DFT results

formula, space group, case, method, remark, result
trigonal CuCoRu, P-3m1, "(10-10) surface plane, 4.5 Å slab", DFT (r2SCAN), -, density of states within about 0.2 eV of the Fermi energy 0.969 states/eV per atom; near-E_F spin polarization -4.84 %; largest local magnetic moment (spin contribution) 1.941 μB
orthorhombic Sn2AuNi, Pmmn, "(100) surface plane, 7.7 Å slab", DFT (LDA), -, density of states within about 0.2 eV of the Fermi energy 0.568 states/eV per atom
orthorhombic Sc2SbSe, Pmmn, -, DFT (PBEsol), -, density of states within about 0.2 eV of the Fermi energy 0.501 states/eV per atom; G_VRH 46.23 GPa; isotropic Young's modulus in the Voigt–Reuss–Hill (VRH) scheme 115.7 GPa; Poisson's ratio (Voigt–Reuss–Hill average) 0.251; v_L (polycrystal) 5.097 km/s; v_t (polycrystal) 2.940 km/s
trigonal Ti2ZrTe6, P-31m, -, hybrid DFT (HSE06), -, density of states within about 0.2 eV of the Fermi energy 0.241 states/eV per atom
InBi, P4/nmm, -, vdW-DF3-opt1, -, density of states within about 0.2 eV of the Fermi energy 0.262 states/eV per atom; Fermi-surface average of v_F 6.665 10⁵ m/s
Zr2TiNi, P4mm, "(110) surface, 4.4 Å film", DFT (r2SCAN), -, density of states within about 0.2 eV of the Fermi energy 1.081 states/eV per atom
tetragonal Sc2Y2Ge2N, I4/mmm, "(100) surface plane, 10.6 Å slab", DFT (LDA), -, density of states within about 0.2 eV of the Fermi energy 0.640 states/eV per atom
trigonal ordered Ga0.5Al0.5As, P-3m1, "(11-20) surface plane, 9.4 Å slab", DFT (PBEsol), doubtful: the cell's symmetry or starting geometry may have kept it from a lower structure, density of states within about 0.2 eV of the Fermi energy 0.392 states/eV per atom
GaAg2Y8, -, "(100) film, ≈8-Å-thick layer with the outermost Ag substituted by Cd, indices in the ordered crystal's lattice basis", WC, -, density of states within about 0.2 eV of the Fermi energy 1.287 states/eV per atom
tetragonal Ir8W, I4/mmm, "(001) surface plane, 5.8 Å slab", hybrid DFT (HSE06), -, density of states within about 0.2 eV of the Fermi energy 0.942 states/eV per atom
hexagonal Al3RuHf2, P63/mmc, "(10-10) surface plane, 4.5 Å slab", DFT (PBEsol), -, density of states within about 0.2 eV of the Fermi energy 1.088 states/eV per atom
cubic Fe, Fm-3m, "(111) surface plane, 9.8 Å slab", rMS-RPBEl, -, density of states within about 0.2 eV of the Fermi energy 1.099 states/eV per atom; near-E_F spin polarization -70.23 %
hexagonal InTi4MgN2, P-6m2, "(11-20) surface plane, 6.1 Å slab", DFT (r2SCAN), -, density of states within about 0.2 eV of the Fermi energy 0.691 states/eV per atom
triclinic Al2ZnAu8, P-1, "(001) surface plane, 13.2 Å slab", DFT (PBEsol), -, density of states within about 0.2 eV of the Fermi energy 0.333 states/eV per atom
MoNi5, P-62m, "(10-10) surface, 7.5 Å film", hybrid DFT (HSE06), -, density of states within about 0.2 eV of the Fermi energy 0.562 states/eV per atom
Cu2Al, P-3m1, "(10-10) surface, 14.2 Å film", r2SCAN+D3(BJ)-ATM, "doubtful: the cells may differ in a second way, such as a distortion that only some of them made, so their differences needn't come from the stated change", density of states within about 0.2 eV of the Fermi energy 0.299 states/eV per atom
tetragonal Au4Er, I4/m, "(101) surface plane, 3.5 Å slab", DFT (LDA), -, density of states within about 0.2 eV of the Fermi energy 4.009 states/eV per atom; near-E_F spin polarization -92.89 %; largest local magnetic moment (spin contribution) 2.456 μB
YFe2BSi, I4mm, "(100) surface, 5.6 Å film", hybrid DFT (HSE06), -, density of states within about 0.2 eV of the Fermi energy 0.293 states/eV per atom; largest local magnetic moment (spin contribution) 2.790 μB
RuRh2Pt, I4/mmm, -, optB86b-vdW, -, density of states within about 0.2 eV of the Fermi energy 1.147 states/eV per atom; Fermi-surface average of v_F 4.621 10⁵ m/s
monoclinic IrFe2, C2/m, "(001) surface plane, 17.5 Å slab", r2SCAN+rVV10, -, density of states within about 0.2 eV of the Fermi energy 0.704 states/eV per atom; near-E_F spin polarization -29.03 %; largest local magnetic moment (spin contribution) 3.233 μB
tetragonal CoIrTa4, P4/mcc, "(101) surface plane, 7.8 Å slab", DFT (r2SCAN), -, density of states within about 0.2 eV of the Fermi energy 0.924 states/eV per atom
ScHfP2, R-3m, "(10-10) surface, 6.4 Å film", hybrid DFT (HSE06), -, density of states within about 0.2 eV of the Fermi energy 0.471 states/eV per atom
tetragonal V8N, P42/mnm, "(100) surface plane, 12.9 Å slab", DFT (PBEsol), -, density of states within about 0.2 eV of the Fermi energy 1.085 states/eV per atom
RhNiCuGa, F-43m, "(110) surface, 4.1 Å film", hybrid DFT (HSE06), -, density of states within about 0.2 eV of the Fermi energy 0.275 states/eV per atom
cubic InAg2Y, Fm-3m, "(110) surface plane, 4.9 Å slab", HISS, -, density of states within about 0.2 eV of the Fermi energy 0.368 states/eV per atom
orthorhombic SnRuLi2O6, Pnn2, "(100) surface plane, 7.4 Å slab", hybrid DFT (HSE06), -, density of states within about 0.2 eV of the Fermi energy 0.075 states/eV per atom; near-E_F spin polarization -100 %; largest local magnetic moment (spin contribution) 1.860 μB
RhMnHf2, -, "(110) film, roughly 9 Å in thickness, outermost Mn sites occupied by Cu", DFT (PBEsol), -, density of states within about 0.2 eV of the Fermi energy 0.624 states/eV per atom
orthorhombic GaAgSc, Immm, "(100) surface plane, 4.5 Å slab", vdW-DF2, -, density of states within about 0.2 eV of the Fermi energy 1.085 states/eV per atom
rhombohedral NiPd2Co4, R3m, -, DFT (LDA), -, density of states within about 0.2 eV of the Fermi energy 1.207 states/eV per atom; near-E_F spin polarization -67.45 %; largest local magnetic moment (spin contribution) 1.748 μB
tetragonal Rh5Fe4Mg, P4/mmm, "(110) surface plane, 4.2 Å slab", DFT (LDA), -, density of states within about 0.2 eV of the Fermi energy 0.923 states/eV per atom; near-E_F spin polarization -15.14 %; largest local magnetic moment (spin contribution) 3.165 μB
rhombohedral GeSb2Te4, R-3m, "(10-11) surface plane, 7.3 Å slab", DFT (PBEsol), -, density of states within about 0.2 eV of the Fermi energy 0.486 states/eV per atom
RhCu5, C2/m, "(010) surface, 5.4 Å film", DFT (r2SCAN), -, density of states within about 0.2 eV of the Fermi energy 0.565 states/eV per atom